DFT results

| formula | case | method | remark | result |
|---|---|---|---|---|
| zinc-blende GaP | Ru interstitial | DD-RSH-CAM | a lower state may be missing; this method missed its lab check on levels | zero-phonon transition energy for electron capture by the q = +1 defect 1.38 eV; reorganization energy for electron capture by the q = +1 defect 0.22 eV; ⟨ħω⟩ (e⁻ capture, initial q = +1) 28 meV; Huang–Rhys factor S (lower bound, electron capture, q = +1) 7.8; classical electron capture barrier for charge state +1 1.50 eV; peak emission energy E$_{em}$ for electron capture at charge +1 (if radiative) 1.16 eV |
| gaseous InMe2(CF3)⁻ | doublet, anion of: dimethyl(trifluoromethyl)indium | ωB97X-D3(BJ) | - | zero-point energy 2.231 eV |